YIn on diamond(111) was studied in r2SCAN meta-GGA, where its interfacial energy σ equals 3.10 J m⁻².
ZrNi3 on Ge(110) was studied in r2SCAN meta-GGA, where its interfacial energy σ equals 0.71 J m⁻².
Within r2SCAN meta-GGA, the interface between Ti3AlC2 and GaN (0001) is found to have an interfacial energy σ of -1.70 J m⁻².
Within r2SCAN meta-GGA, TiSi on Si(001), with segregated Y is found to have an interfacial energy σ of 1.22 J m⁻².
Within r2SCAN meta-GGA, the interface between PdCu3 and SiGe (110) is found to have an interfacial energy σ of 0.21 J m⁻².
the interface between ScRh and AlSb (001) was studied in r2SCAN meta-GGA, where its interfacial energy σ equals 0.47 J m⁻².
the interface between Ru and AlGaN2 (10-10) was studied in r2SCAN meta-GGA, where its interfacial energy σ equals 2.98 J m⁻².
Within r2SCAN meta-GGA, TiSi2 on AlP(001) is found to have an interfacial energy σ of 1.36 J m⁻².
the interface between ScSb and 4H-SiC (0001) was studied in r2SCAN meta-GGA, where its interfacial energy σ equals 1.61 J m⁻².
the interface between Ga and BP (110) was studied in r2SCAN meta-GGA, where its interfacial energy σ equals 1.34 J m⁻².
Within r2SCAN meta-GGA, the interface between TiH2 and GaN (0001) is found to have an interfacial energy σ of -0.78 J m⁻².
PtTe on 4H-SiC(0001) was studied in r2SCAN meta-GGA, where its interfacial energy σ equals 0.70 J m⁻².